{"compound": "Ca2InGaN2", "space_group": "P4mm", "system": "neutral vacant Ga site, 24-atom simulation cell", "method": "DFT-r2SCAN", "mean outward shift of the defect site's first shell of neighbours [Å]": 0.235, "largest shift of a host atom [Å]": 0.235}
{"compound": "MgV4O8", "space_group": "Pm", "system": "neutral Mg on the vanadium site (site 4 of 4), 26-atom simulation cell", "method": "DFT-r2SCAN", "mean outward shift of the defect site's first shell of neighbours [Å]": 0.062, "largest shift of a host atom [Å]": 0.282}
{"compound": "Nb2AsP", "space_group": "Cm", "system": "neutral P vacancy (site 2 of 2), 24-atom cell", "method": "DFT-r2SCAN", "mean outward shift of the defect site's first shell of neighbours [Å]": 0.043, "largest shift of a host atom [Å]": 0.070}
{"compound": "MgBeSe2", "space_group": "Cm", "system": "neutral vacant Mg site (site 2 of 2), 48-atom simulation cell", "method": "DFT-HSE06", "mean outward shift of the defect site's first shell of neighbours [Å]": -0.102, "largest shift of a host atom [Å]": 0.259}
{"compound": "Ge4HfSnO8", "space_group": "P2/m", "system": "neutral vacant Ge site (site 1 of 2), 42-atom simulation cell", "method": "DFT-HSE06", "mean outward shift of the defect site's first shell of neighbours [Å]": 0.080, "largest shift of a host atom [Å]": 0.862}
{"compound": "Ti4VCrN6", "space_group": "C2/m", "system": "neutral vacant Ti site (site 1 of 2), 24-atom simulation cell", "method": "DFT-r2SCAN", "remark": "doubtful", "mean outward shift of the defect site's first shell of neighbours [Å]": 0.074, "largest shift of a host atom [Å]": 0.093}
{"compound": "Lu2Ti2O7", "space_group": "C2/m", "system": "neutral Ti vacancy, 33-atom cell", "method": "DFT-HSE06", "mean outward shift of the defect site's first shell of neighbours [Å]": 0.189, "largest shift of a host atom [Å]": 0.406}
{"compound": "MgZnSe2", "space_group": "P3m1", "system": "neutral Zn vacancy (site 3 of 3), 36-atom cell", "method": "DFT-r2SCAN", "mean outward shift of the defect site's first shell of neighbours [Å]": 0.043, "largest shift of a host atom [Å]": 0.232}